Calculated properties

| Crystal | Symmetry | Theory | Result |
|---|---|---|---|
| beta′-AgZn | - | GGA-PBEsol | isochoric thermal pressure coefficient γ<sub>V</sub> at 300 K calculated with PBEsol 7.35 MPa/K; PBEsol product Bα_L² of bulk modulus and squared mean linear expansivity at 300 K 49.4 J/(m³ K²) |
| BaPb<sub>2</sub>Cl<sub>6</sub> | P-62m | HSE | calculated energy band gap 4.22 eV |